DFT results

| formula | space group | system | theory | remark | result |
|---|---|---|---|---|---|
| breaking of the Si-N bond of Si(OSiH3)3-NHSiH3 by HF together with HCl in water (silicon oxynitride cluster model) | - | associative route in 1 M pre-associated etchant with 3 extra explicit solvent waters | ωB97M-V/SMD//B3LYP-D4 | this method missed its lab check; ωB97M-V's Si-N barriers are far below those from measured etch rates | Gibbs energy barrier at 25 °C (largest rise from the reactants or any minimum reached first) 33.9 kJ/mol; log10 of the Eyring rate per bond in s⁻¹ (25 °C, 1 mol/L of preassociated etchant) 6.8 |
| Ga-Zn-O in the amorphous phase (Ga:Zn at. ratio 1:1) | - | O atom (bonded to 1 Ga and 2 Zn; 3.38 Å from the defect) at interstitial H (charge -1; as H on metal; nearest metals Ga at 1.6 Å, Ga at 2.5 Å, Zn at 2.7 Å, Ga at 2.8 Å and Zn at 3.0 Å) | LAK on r²SCAN geometries | such values missed their lab check; a learned potential made the glass; usually not the lowest form at this charge; includes a lasting rearrangement of the glass | quadrupole coupling C_Q of ¹⁷O 4.98 MHz |
| orthorhombic Hf0.5Zr0.5O2 sandwiched between W(001) electrodes with 6.0 additional O atoms/nm² | - | O atom (bonded to 2 W at 2.02 to 2.12 Å, 1 Zr at 2.17 Å and 1 La at 2.49 Å; bonded to the added La; 1.4 Å outside the electrode's outer plane that the polarization points towards) at La on Zr's site (2.7 Å into the orthorhombic Hf0.5Zr0.5O2 from the electrode's outer plane that the polarization points towards) in a stack | PBEsol ΔSCF on r²SCAN geometries | atoms' shifts narrowly missed their lab check; one small model of the interface; the stack has a lower, rebuilt form; includes a wider rearrangement of the stack; the shift's zero is unsure by a few tenths of an eV | core-level O 1s binding-energy shift (relative to the mean line 3 to 5.5 Å from the metal in the orthorhombic Hf0.5Zr0.5O2 without the defect) -0.04 eV; initial-state part of the O 1s shift (relative to the mean line 3 to 5.5 Å from the metal in the orthorhombic Hf0.5Zr0.5O2 without the defect) 0.55 eV; final-state (screening) part of the O 1s shift (relative to the mean line 3 to 5.5 Å from the metal in the orthorhombic Hf0.5Zr0.5O2 without the defect) -0.59 eV |
| HfZrO4 | No. 7 | Cr atom occupying a Hf lattice site, polar orthorhombic phase, Hf and Zr in alternate (001) planes, charge -1, spin 3/2, about C1 symmetry, nucleus: Zr with 7 O at 2.04 to 2.27 Å, 3.36 Å from the atom with the most spin | DD-PBE0 on HSE06 geometries | not checked against measurements | quadrupole coupling eQVzz/h of ⁹¹Zr -22.1 MHz |
| amorphous multicomponent oxide with In, Ga and Zn cations in a mole ratio of 1:3:2 | - | O atom (bonded to 2 Ga and 1 Zn at 1.82 to 1.96 Å), pristine structure from quench run 8 | HSE06 on r²SCAN geometries | such values missed their lab check; a learned potential made the glass | quadrupole coupling C_Q of ¹⁷O 5.59 MHz |
| the reaction Co(CO)4* → Co(CO)3* + CO* on Al/Co-terminated CoAl(110) precovered with 17.6 Co per nm² | - | 0.91 nm² cell | harmonic transition-state theory on rev-vdW-DF2 | this method missed its lab check on clean surfaces' barriers; may be too fast, as any rise to the separated fragments isn't counted | log10 of the reaction probability per collision from the gas (300 °C) 0.0 |
| hydroxylated (101) face of α-cristobalite SiO2 with 4.9 OH nm⁻² present as single silanols | - | band of the O-H stretch of weakly hydrogen-bonded OH bonded to Si (the higher in wavenumber of 2 such; 2 modes per cell) at the reacting site before the step O-H* + Si(nPr)(OMe)3 → O-Si(OMe)3* + C3H8, supercell cross-section 1.6 nm² | DFT-PBEsol | not checked against measurements; rough, from few k-points | infrared intensity (per cell, summed over both in-plane directions) 780 km/mol |
| In-Ga-O in the amorphous phase (In:Ga at. ratio 2:1) | - | O atom (bonded to 4 In; 3.19 Å from the defect) at an O vacancy (charge +2; the missing O was bonded to 2 In and 1 Ga; nearest metals Ga at 2.0 Å, In at 2.3 Å, In at 2.5 Å, Ga at 2.7 Å and In at 3.0 Å) | HSE06 on r²SCAN geometries | such values missed their lab check; a learned potential made the glass | quadrupole coupling C_Q of ¹⁷O -2.41 MHz |
| MgZnO2 | Pmc21 | Er on Zn's site, an ordered alloy, with the pure elements as reservoirs | DFT-HSE06 | the guest's 4f shell is frozen; not checked against measurements | formation energy with Fermi level in mid gap -4.45 eV; most stable charge with Fermi level in mid gap 1 e; formation energy with Fermi level at valence band top (charge +1) -6.38 eV |
| CO2(ads) on Ni2Al3(10-11) with Al termination | - | - | rev-vdW-DF2 | this method missed its lab check on binding energies | harmonic free energy of adsorption at 10 Pa (200 °C) -0.68 eV; harmonic free energy of adsorption at 10 Pa (300 °C) -0.43 eV; harmonic free energy of adsorption at 10 Pa (400 °C) -0.18 eV |
| In-Ga-O in the amorphous phase (In:Ga at. ratio 3:1) | - | O atom (bonded to 3 In and 1 Ga; 3.21 Å from the defect) at an O vacancy (charge +2; the missing O was bonded to 3 In; nearest metals In at 2.4 Å, In at 2.6 Å, In at 2.8 Å, In at 2.8 Å and Ga at 2.9 Å) | DFT-r2SCAN | not checked against measurements; a learned potential made the glass; without the cell's charged background, about 0.2 eV higher per unit of positive charge; with the core hole its sign may differ | initial-state O 1s binding-energy shift (relative to its element's mean in the defect-free film) 0.28 eV; initial-state O 1s binding-energy shift (relative to the same atom without the defect) 0.25 eV |
| adsorbed Si(CH3)3 splitting into adsorbed Si(CH3)2 and CH3 on θ-CuAl2(101) (Al/Cu-terminated) | - | - | rev-vdW-DF2 | not checked against measurements | reaction energy (each species adsorbed separately) 0.27 eV |